Simulation summary

## BaTa2O6 (Pbam, #55)
r²SCAN results
bulk modulus B: 137 GPa

## Lu3Au3Sb4 (I-43d, #220)
r²SCAN results
bulk modulus B: 90 GPa

## BaMgSe2 (Pnma, #62)
r²SCAN results
bulk modulus B: 38 GPa

## ordered LiMg0.5Zn0.5P (I-42d, #122)
r2SCAN+rVV10 results
bulk modulus B: 64 GPa

## AlSi2B4O5N4(OH) (P-1, #2)
r²SCAN results
bulk modulus B: 74 GPa

## Ti11SnO24 (P-31m, #162)
r²SCAN results
bulk modulus B: 215 GPa

## CoAl3 (C2/m)
r²SCAN results
bulk modulus B: 131 GPa

## CaAl2ThO6 (Pmc2_1, #26)
r²SCAN results
bulk modulus B: 196 GPa

## LiTb6Mg22 (R3m, #160)
r²SCAN results
bulk modulus B: 42 GPa

## SrHgTe2 (Pnnm, #58)
r²SCAN results
bulk modulus B: 21 GPa

## ScNi4As2 (Cmmm, #65)
r²SCAN results
bulk modulus B: 142 GPa

## Nb2Mo2O11 (Pmn21)
r²SCAN results
bulk modulus B: 132 GPa

## CdBeTe2 (I-42d, #122)
r2SCAN+rVV10 results
bulk modulus B: 51 GPa

## ordered Hf0.25Ti0.75O2 (P-1, #2)
r2SCAN+rVV10 results
bulk modulus B: 189 GPa

## AlNbO3 (P-62m)
r²SCAN results
bulk modulus B: 206 GPa

## HgSn4Se4 (C2/m, #12)
r2SCAN+rVV10 results
bulk modulus B: 23 GPa